Calculations on SrCaZnBi$_2$ (space group Cmc2$_1$) with hybrid DFT (HSE06) yield a computed bandgap energy of 0.39 eV.
Calculations on TaP (space group I4$_1$md) (-1.6% biaxial strain in the (001) plane) with DFT (r2SCAN) yield a (001) out-of-plane strain of 1.516 %.
With MS2, we obtain for PbBe3TeSSe2 (space group No. 8) (remark: doubtful) a hole conductivity effective mass (directional harmonic mean) of 0.606 m0.
Calculations on TaZr$_2$Ge$_6$ (space group C222) with hybrid DFT (HSE06) (remark: doubtful: it includes the strain energy of another functional's geometry) yield a ΔE$_f$ of -0.48 eV atom⁻¹.
With hybrid DFT (HSE06), we obtain for SrGa$_2$O$_4$ (space group C2) (on the lattice of SrAl2O4) a computed E$_g$ (direct) of 4.923 eV.
Calculations on RbKPdBr$_4$ (space group Pmmm) (at 6 GPa) with vdW-DF2 yield a cell volume per atom of 29.1 Å³/atom.
With DFT (r2SCAN), we obtain for ZrTiAl$_2$ (space group P4/mmm) a computed bandgap energy of 0.00 eV.
Calculations on FeNi$_2$MgN (space group P4/mmm) with SevenNet-l3i5 (machine-learned potential) yield a lowest optical-branch frequency at the BZ center (negative for an imaginary mode) of -189.7 cm^-1.